DFT results

* CsCuO (space group Cmcm): r2SCAN+U incompressibility 23 GPa
* La2Rh5PdB4 (space group Pmmm): r²SCAN formation enthalpy -0.7 eV atom⁻¹
* InAlO<sub>3</sub> (space group C2/m): r²SCAN largest eigenvalue of κ<sub>lat</sub> (r2SCAN, phonon BTE, T = 300 K) 33.30 W/m-K
* Ba<sub>3</sub>CrO<sub>5</sub> (space group P4/ncc): r2SCAN+U maximum on-site magnetic moment 1.49 μB, μ<sub>0M</sub> 0.00 T, min(E<sub>non</sub>-FM) − E<sub>FM</sub> -1 meV per magnetic atom
* orthorhombic LaGaO<sub>3</sub>, (120) slab: r²SCAN surface energy σ 1.3 J/m^2
* RaHg (space group Cmcm): isotropic Eliashberg theory in r2SCAN superconducting critical temperature T<sub>c</sub> (isotropic Migdal–Eliashberg, r2SCAN) 0.4 K
* LuTe3 (space group Cmcm): r2SCAN+rVV10 shear modulus of elasticity 25 GPa, Young's modulus of elasticity 63 GPa
* VMo<sub>8</sub>Fe (space group R3m): r²SCAN density ρ 9.61 g/cm3, cohesive energy 5.41 eV atom⁻¹, DOS at the Fermi level 0.508 per eV per atom
* RuWO<sub>4</sub> (space group Cmmm): r2SCAN+U density ρ 8.75 g/cm3, signed distance to the hull of all other phases (positive above) 113 meV/atom, DOS at the Fermi level 0.14 per eV per atom
* Ag4SbPS6 (space group Cm): r²SCAN shear modulus of elasticity 12 GPa, Young's modulus of elasticity 34 GPa
* Sc3Ru4Sn (space group R3): r²SCAN total magnetic moment per atom 0.0 μ_B/atom
* Ti<sub>3</sub>Ta<sub>2</sub>V<sub>4</sub>WO<sub>20</sub> (space group Cm): r2SCAN+U shear modulus of elasticity 67 GPa, Young's modulus of elasticity 180 GPa
* CaDyLuTa<sub>2</sub>WN<sub>6</sub> (space group C222<sub>1</sub>): r²SCAN (remark: 4f moments left out) total magnetic moment per atom 0.0 μ_B/atom
* LiTi<sub>2</sub>O<sub>4</sub> (space group Imm2): r²SCAN minimum principal-axis plasma energy ħω_p,min 0.69 eV, intermediate-to-maximum principal plasma frequency ratio 0.46, integrated solar absorptance A<sub>sol</sub> of an optically flat surface 67 %, visible light transmittance of a film 10 nm thick 89 %, −ε′/ε″ (633 nm) 0.00, reflectance (633 nm) 32 %
* NiPtS2 (space group Pmmm): r²SCAN formation enthalpy -0.5 eV atom⁻¹
* Cs<sub>3</sub>CuSiTe<sub>3</sub>Se (space group Cm), temperature: 300: Boltzmann equation in the hybrid HSE06 average lattice thermal conductivity at 300 K (HSE06) 0.26 W/m-K, κ<sub>L</sub> along the lowest-κ direction at 300 K (HSE06, BTE) 0.19 W/m-K, HSE06 Boltzmann-transport lattice thermal conductivity anisotropy (highest/lowest direction) at 300 K 2.01, avg. phonon linewidth/frequency (300 K, BTE, HSE06) 6.63 %, HSE06 BTE fraction of phonon thermal conductivity arising from intermode tunneling at 300 K 25.82 %
* Cs<sub>2</sub>PbCdBr<sub>3</sub>Cl<sub>3</sub> (space group R3): r2SCAN+rVV10 formation enthalpy -1.7 eV atom⁻¹
* Ba<sub>4</sub>Si<sub>4</sub>C<sub>3</sub> (space group P2<sub>1</sub>), (021) slab: r²SCAN (remark: perhaps lowered by a distortion) surface energy σ 0.5 J/m^2
* LaLuTi<sub>2</sub>O<sub>7</sub> (space group P2<sub>1</sub>): r2SCAN+U incompressibility 157 GPa
* MnSnN2 (space group Pna21), (120) surface: r²SCAN E<sub>vac</sub> − E<sub>VBM</sub> 4.7 eV
* ordered Mg<sub>0.5</sub>Cd<sub>0.5</sub>P<sub>2</sub> (space group F222): r2SCAN+rVV10 volume per atom 22 Å³ per atom
* zinc-blende InP (space group F-43m): ensemble Monte Carlo (on r2SCAN's valleys corrected by HSE06) electron drift velocity reduction from E<sub>peak</sub> to 2E_peak 34 %, maximum electron drift velocity 2.57 10⁷ cm/s, field E at which electron v<sub>d</sub> reaches 90% of v<sub>max</sub> 9.1 kV/cm, electron mobility parallel to the electric field (Monte Carlo) 4700 cm²/Vs, electric field at peak electron drift velocity 13 kV/cm, average electron energy at 100 kV/cm 0.987 eV
* Sc<sub>3</sub>MgAl<sub>7</sub>Ge (space group Pmmm): r²SCAN shear modulus of elasticity 67 GPa, Young's modulus of elasticity 160 GPa
* Cu<sub>3</sub>Au<sub>3</sub>Nb<sub>2</sub>Se<sub>8</sub> (space group R3m), temperature: 600, bands: hse06, carriers: holes, doping: 19: phonons at Γ and the response to a field (r2SCAN) static dielectric constant ε<sub>s</sub> (AMSET input) 7.9, effective polar-mode energy E<sub>po</sub> 13 meV
* Cs4Te3S3 (space group P21): r2SCAN+rVV10 volume per atom 38 Å³ per atom
* LiAlGe<sub>2</sub>Si<sub>7</sub>As<sub>2</sub> (space group R3m): r²SCAN density ρ 3.17 g/cm3, signed distance to the hull of all other phases (positive above) 46 meV/atom, cohesive energy 4.10 eV atom⁻¹, DOS at the Fermi level 0.05 per eV per atom
* Sc<sub>2</sub>ZrN<sub>3</sub> (space group P-3m1): r²SCAN reflectance difference between polarizations at 555 nm 0 points
* Rb<sub>6</sub>Sn<sub>2</sub>O<sub>7</sub> (space group P2<sub>1</sub>), (101) slab: r²SCAN surface energy σ 0.3 J/m^2
* ZnAl2SiN4 (space group Pmn21): r²SCAN formation enthalpy -1.3 eV atom⁻¹
* Zr<sub>6</sub>PtPb<sub>2</sub> (space group P-62m): r²SCAN density ρ 9.42 g/cm3, signed distance to the hull of all other phases (positive above) -13 meV/atom, cohesive energy 5.56 eV atom⁻¹, DOS at the Fermi level 0.80 per eV per atom
* antiperovskite Co<sub>3</sub>SnC: r2SCAN, Reuss's bound at 300 K B<sub>R</sub> (300 K, r2SCAN) 204.5 GPa
* CaV2O6 (space group Pbcn): r2SCAN+U calculated smallest valence-to-conduction band separation at the same k-point 2.82 eV